{"formula": "AlN (aluminum nitride)", "case": "Li_Al, charge +1, spin 3/2, about C3v symmetry, nucleus: Al with 4 N at 1.87 to 1.92 Å, 1.92 Å from the atom with the most spin, mean of 3 alike", "xc": "PBEsol on HSE06 geometries", "remark": "the isotropic part lacks core polarization", "a_iso(²⁷Al) [MHz]": -6.35, "²⁷Al anisotropic hyperfine constant b (A∥ = a + 2b) [MHz]": 0.50}
{"formula": "α-Al2O3", "sg": "R-3c", "case": "Ca on Al's site next to a vacancy of Al, charge -3, spin 1/2, about C1 symmetry, nucleus: Al with 6 O at 1.82 to 1.97 Å, 3.86 Å from the atom with the most spin", "xc": "DD-PBE0 on HSE06 geometries", "remark": "the isotropic part lacks core polarization", "a_iso(²⁷Al) [MHz]": 15.5, "²⁷Al anisotropic hyperfine constant b (A∥ = a + 2b) [MHz]": 3.61}